Calculated properties

InCu4Tb (space group No. 216)
functional: HSE06
intrinsic carrier conc. (T = 300 K): 3.7e+19 per cm³
intrinsic carrier conc. (T = 600 K): 6.3e+19 per cm³
intrinsic carrier conc. (T = 900 K): 1e+20 per cm³

Cu2In2TeS3 (space group C2)
functional: r2SCAN
elastic stiffness constant C46: 0.4 GPa